Simulation summary

Task: estimate the rev-vdW-DF2 result for Cu(CH3C(O)CHC(CH2)O) adsorbed on Al/Cu-terminated θ-CuAl2(101) (remark: this method missed its lab check; some starts fell apart, so it may be short-lived).
Answer: formation energy (against Cu(s), CH4(g), H2O(g) and H2(g)) 4.11 eV

Q: What does rev-vdW-DF2//r2SCAN+rVV10 give for octafluorocyclobutane adsorbed on bare GaN(10-10) (coverage 1.01 per nm², intact) (remark: not checked against measurements)?
A: The adsorption energy (negative if bound) is -0.38 eV.

Task: estimate the transition-state theory with Eckart tunneling on CCSD(T)//ωB97X-D3(BJ) (ωB97X-V for some structures) result for the gas-phase insertion pathway from RuCl2(CO)3 + SiCl2 to Ru(SiCl3)Cl(CO)3 (remark: the same calculation in ωB97M-V missed its lab check on rates; in ωB97M-V at 300 °C it's limited by collisions, so only an upper bound; overstated, as the saddle lies below the reactants; may be far slower at low pressure; its basis overbinds saddles with such heavy atoms, so the barrier is probably too low).
Answer: log10 of the rate constant in cm³ molecule⁻¹ s⁻¹ (100 °C, high-pressure limit) -9.6, log10 of the rate constant in cm³ molecule⁻¹ s⁻¹ (200 °C, high-pressure limit) -9.5, log10 of the rate constant in cm³ molecule⁻¹ s⁻¹ (300 °C, high-pressure limit) -9.5 and log10 of the rate constant in cm³ molecule⁻¹ s⁻¹ (400 °C, high-pressure limit) -9.5

Q: What does rev-vdW-DF2 give for the band of the antisymmetric N-C stretch of CH3 bonded to N (mixed with the rock of CH3 bonded to N; the higher in wavenumber of 2 such; one mode per cell) at the reacting site after the step O-SiMe3* + ZrCp(NMe2)3 → O-Zr(C5H5)(NMe2)2* + SiMe3(NMe2) (earlier: SiMe3(NMe2) binds at O-H and loses NMe2 as HNMe2) on (101) surface of α-cristobalite SiO2 with 4.9 Q³ silanols/nm² (1.6 nm² cell) (remark: such values missed their lab check in r2SCAN+rVV10; the product may have lower forms)?
A: The harmonic wavenumber is 1153 cm-1.